Computed values

r²SCAN+U gives TiGaO3 (Pbca) a formation enthalpy of -2.70 eV per atom. r²SCAN+rVV10 predicts that Zn3Cu2S4 (C2) has a formation enthalpy of -0.70 eV per atom. r²SCAN predicts that ZrCuLaN2 (Pm) has a formation enthalpy of -1.35 eV per atom. r²SCAN+rVV10 gives FeCoSe3 (C2/m) a formation enthalpy of -0.30 eV per atom. r²SCAN gives Hf2CuSi3 (Amm2) a formation enthalpy of -0.38 eV per atom. As measured, Cr3C2 (orthorhombic, Pnma) has a formation enthalpy of -87.8 kJ/mol (298 K). r²SCAN predicts that tongbaite (Cr3C2) (without spin polarization) has a formation enthalpy of 0.03 eV per atom. r²SCAN predicts that Hf3TiN5 (Cmcm) has a formation enthalpy of -1.76 eV per atom. r²SCAN gives Cu2RuCa3 (Pnma) a formation enthalpy of -0.04 eV per atom. r²SCAN+rVV10 predicts that CoAg4S3 (P-1) has a formation enthalpy of -0.13 eV per atom. r²SCAN predicts that Ti4B2N (Pmn21) has a formation enthalpy of -1.12 eV per atom. r²SCAN+rVV10 predicts that WSc2MgTe6 (C2/m) has a formation enthalpy of -0.81 eV per atom. r²SCAN+rVV10 gives NbTa2LaN6 (P21/c) a formation enthalpy of -1.41 eV per atom. r²SCAN gives Sr3SnOSe4 (Pa-3) a formation enthalpy of -1.94 eV per atom. r²SCAN+rVV10 predicts that HfNiS3 (R3c) has a formation enthalpy of -1.19 eV per atom. r²SCAN gives Fe24BP11 (P-62m) a formation enthalpy of -0.29 eV per atom. PBEsol predicts that BaSn2 (P-3m1) has a formation enthalpy of -0.63 eV per atom. rev-vdW-DF2 gives Sr2Sb2Te3 (R-3m) a formation enthalpy of -0.90 eV per atom. r²SCAN+U predicts that Ni2BaCl6 (P21/m) has a formation enthalpy of -1.61 eV per atom. r²SCAN predicts that NbHfC2 (R-3m) has a formation enthalpy of -0.88 eV per atom. r²SCAN predicts that InSi (Cccm) has a formation enthalpy of 0.03 eV per atom. r²SCAN gives TcRe2O7 (I-4m2) a formation enthalpy of -1.54 eV per atom. r²SCAN+rVV10 gives LaBiSbO6 (P2/c) a formation enthalpy of -2.07 eV per atom. r²SCAN+rVV10 predicts that SiSe (R-3m) has a formation enthalpy of -0.22 eV per atom. r²SCAN predicts that CaMn4Al6Si2 (Immm) has a formation enthalpy of -0.29 eV per atom.